| crystal | symmetry | functional | result |
|---|---|---|---|
| rhombohedral Al₆TeO₁₂ | R3̄ | PBEsol | c13 157.3 GPa; c33 335.9 GPa; c44 145.4 GPa; Poisson's ratio (Hill) 0.277; polycrystalline longitudinal elastic wave velocity vl 9.030 km s⁻¹; vt (polycrystal) 5.014 km s⁻¹ |
| tetragonal Ir₂CuZn | P4mm | HSE06 | c13 152.4 GPa; c33 205.3 GPa; c44 108.3 GPa; Poisson's ratio (Hill) 0.282; polycrystalline longitudinal elastic wave velocity vl 4.589 km s⁻¹; vt (polycrystal) 2.529 km s⁻¹ |
| tetragonal NiCu₂Al | P4/mmm | PBEsol | c13 139.2 GPa; c33 225.9 GPa; c44 100.1 GPa; directionally averaged bare plasma frequency 6.476 eV; ħω_p,ab 6.929 eV; ωp ∥ c 5.459 eV |
| tetragonal Nb₂FePtSn₂ | I4̄2d | PBEsol | c13 118.8 GPa; c33 278.9 GPa; c44 69.81 GPa; Poisson's ratio (Hill) 0.321; polycrystalline longitudinal elastic wave velocity vl 5.160 km s⁻¹; vt (polycrystal) 2.648 km s⁻¹ |
| tetragonal MgCdZn₂O₄ | I4̄2m | PBEsol | c13 116.5 GPa; c33 141.7 GPa; c44 51.55 GPa; Poisson's ratio (Hill) 0.382; polycrystalline longitudinal elastic wave velocity vl 5.644 km s⁻¹; vt (polycrystal) 2.469 km s⁻¹ |
| tetragonal BeZnGeSiAs₄ | I4̄ | HSE06 | c13 51.51 GPa; c33 128.4 GPa; c44 65.43 GPa; Poisson's ratio (Hill) 0.221; polycrystalline longitudinal elastic wave velocity vl 5.547 km s⁻¹; vt (polycrystal) 3.318 km s⁻¹ |
| Li2MgZnSb2 | P-4m2 | PBEsol | c13 27.87 GPa; c33 72.74 GPa; c44 30.67 GPa; Poisson's ratio (Hill) 0.238; polycrystalline longitudinal elastic wave velocity vl 4.291 km s⁻¹; vt (polycrystal) 2.517 km s⁻¹ |
| trigonal TiNb₂CN₂ | P3m1 | PBEsol | c13 112.2 GPa; c33 761.9 GPa; c44 97.17 GPa; largest on-site spin moment 0.277 μ_B; Poisson's ratio (Hill) 0.275; polycrystalline longitudinal elastic wave velocity vl 8.338 km s⁻¹ |
| hexagonal WNi₂ | P6/mmm | HSE06 | c13 139.5 GPa; c33 601.9 GPa; c44 62.98 GPa; Poisson's ratio (Hill) 0.337; polycrystalline longitudinal elastic wave velocity vl 5.468 km s⁻¹; vt (polycrystal) 2.710 km s⁻¹ |
| trigonal Ba₂Au | P3̄m1 | vdW-DF2 | c13 8.08 GPa; c33 18.22 GPa; c44 4.95 GPa; Poisson's ratio (Hill) 0.300; polycrystalline longitudinal elastic wave velocity vl 2.030 km s⁻¹; vt (polycrystal) 1.085 km s⁻¹ |
| rhombohedral SrSnS₂ | R3̄m | PBEsol | c13 44.82 GPa; c33 88.39 GPa; c44 45.64 GPa; Poisson's ratio (Hill) 0.271; polycrystalline longitudinal elastic wave velocity vl 4.733 km s⁻¹; vt (polycrystal) 2.654 km s⁻¹ |
| hexagonal RbTlS₂ | P6̄m2 | PBEsol | c13 7.81 GPa; c33 25.29 GPa; c44 11.07 GPa; Poisson's ratio (Hill) 0.322; polycrystalline longitudinal elastic wave velocity vl 2.572 km s⁻¹; vt (polycrystal) 1.318 km s⁻¹ |
| rhombohedral Ga₂AlB₂N₅ | R3m | PBEsol | c13 103.2 GPa; c33 606.3 GPa; c44 106.4 GPa; Poisson's ratio (Hill) 0.304; empirically predicted hardness HV 15.90 GPa; polycrystalline longitudinal elastic wave velocity vl 8.848 km s⁻¹ |
| tetragonal Ba₄MnZn₃Ge₄ | I4̄2m | PBEsol | c13 21.24 GPa; c33 40.24 GPa; c44 18.86 GPa; largest on-site spin moment 3.663 μ_B; Poisson's ratio (Hill) 0.211; polycrystalline longitudinal elastic wave velocity vl 3.239 km s⁻¹ |
| rhombohedral CsVCl₆ | R3̄ | LDA | c13 10.75 GPa; c33 46.73 GPa; c44 6.68 GPa; Poisson's ratio (Hill) 0.323; polycrystalline longitudinal elastic wave velocity vl 3.217 km s⁻¹; vt (polycrystal) 1.644 km s⁻¹ |
| tetragonal CdNbIr₂ | P4/mmm | BEEF-vdW | c13 137.3 GPa; c33 228.7 GPa; c44 79.81 GPa; Poisson's ratio (Hill) 0.326; polycrystalline longitudinal elastic wave velocity vl 4.141 km s⁻¹; vt (polycrystal) 2.104 km s⁻¹ |
| rhombohedral La₂NCl | R3̄m | PBEsol | c13 62.51 GPa; c33 108.9 GPa; c44 56.22 GPa; directionally averaged bare plasma frequency 3.036 eV; ħω_p,ab 3.638 eV; ωp ∥ c 1.088 eV |
| rhombohedral InAl₄P₃As₂ | R3m | PBEsol | c13 41.53 GPa; c33 147.3 GPa; c44 34.73 GPa; Poisson's ratio (Hill) 0.278; empirically predicted hardness HV 6.006 GPa; polycrystalline longitudinal elastic wave velocity vl 6.117 km s⁻¹ |
| tetragonal Nb₂IrZn | P4/mmm | PBEsol | c13 143.8 GPa; c33 275.9 GPa; c44 135.0 GPa; directionally averaged bare plasma frequency 5.963 eV; ħω_p,ab 6.603 eV; ωp ∥ c 4.414 eV |
| hexagonal NaLiO₂ | P6₃/mmc | PBEsol | c13 26.17 GPa; c33 137.3 GPa; c44 31.48 GPa; Poisson's ratio (Hill) 0.237; polycrystalline longitudinal elastic wave velocity vl 6.821 km s⁻¹; vt (polycrystal) 4.004 km s⁻¹ |
| tetragonal CdZrNi₂ | P4/mmm | GAM | c13 72.16 GPa; c33 152.7 GPa; c44 61.61 GPa; directionally averaged bare plasma frequency 4.716 eV; ħω_p,ab 4.682 eV; ωp ∥ c 4.784 eV |
| tetragonal Mg₆ZnO₇ | I4/mmm | PBEsol | c13 101.2 GPa; c33 293.4 GPa; c44 134.2 GPa; Poisson's ratio (Hill) 0.212; polycrystalline longitudinal elastic wave velocity vl 8.872 km s⁻¹; vt (polycrystal) 5.363 km s⁻¹ |
| tetragonal Zr₂TiAuN | P4/mmm | PBEsol | c13 102.1 GPa; c33 345.0 GPa; c44 72.52 GPa; largest on-site spin moment 0.300 μ_B; Poisson's ratio (Hill) 0.292; polycrystalline longitudinal elastic wave velocity vl 5.682 km s⁻¹ |
| tetragonal InB₄P₄Sb | I4̄ | r²SCAN | c13 75.41 GPa; c33 237.5 GPa; c44 125.1 GPa; Poisson's ratio (Hill) 0.178; empirically predicted hardness HV 15.64 GPa; polycrystalline longitudinal elastic wave velocity vl 7.700 km s⁻¹ |
| Li4CaSb2 | R-3m | PBEsol | c13 11.49 GPa; c33 65.09 GPa; c44 21.61 GPa; Poisson's ratio (Hill) 0.175; polycrystalline longitudinal elastic wave velocity vl 4.514 km s⁻¹; vt (polycrystal) 2.833 km s⁻¹ |
| tetragonal In₂PdNi | P4/mmm | vdW-DF2 | c13 66.56 GPa; c33 87.36 GPa; c44 21.49 GPa; Poisson's ratio (Hill) 0.401; polycrystalline longitudinal elastic wave velocity vl 3.283 km s⁻¹; vt (polycrystal) 1.335 km s⁻¹ |
| rhombohedral Cs₂K₂CdP₂ | R3̄m | PBEsol | c13 9.51 GPa; c33 36.31 GPa; c44 4.74 GPa; Poisson's ratio (Hill) 0.312; polycrystalline longitudinal elastic wave velocity vl 2.830 km s⁻¹; vt (polycrystal) 1.478 km s⁻¹ |
| trigonal IrTeCl | P3m1 | rev-vdW-DF2 | c13 22.31 GPa; c33 29.40 GPa; c44 14.64 GPa; Poisson's ratio (Hill) 0.270 |
| tetragonal Be₅S₄Te | I4̄m2 | PBEsol | c13 58.60 GPa; c33 139.1 GPa; c44 71.78 GPa; Poisson's ratio (Hill) 0.225; polycrystalline longitudinal elastic wave velocity vl 7.187 km s⁻¹; vt (polycrystal) 4.281 km s⁻¹ |
| tetragonal Ca₃STe₂ | I4/mmm | PBEsol | c13 16.37 GPa; c33 103.0 GPa; c44 21.91 GPa; Poisson's ratio (Hill) 0.233; polycrystalline longitudinal elastic wave velocity vl 4.562 km s⁻¹; vt (polycrystal) 2.690 km s⁻¹ |
| rhombohedral Ba₂Ag | R3̄m | PBEsol | c13 8.47 GPa; c33 11.47 GPa; c44 6.15 GPa; directionally averaged bare plasma frequency 2.960 eV; ħω_p,ab 2.912 eV; ωp ∥ c 3.054 eV |
| tetragonal MoAuAl | I4mm | PBEsol | c13 147.7 GPa; c33 251.4 GPa; c44 54.61 GPa; directionally averaged bare plasma frequency 4.360 eV; ħω_p,ab 4.885 eV; ωp ∥ c 3.050 eV |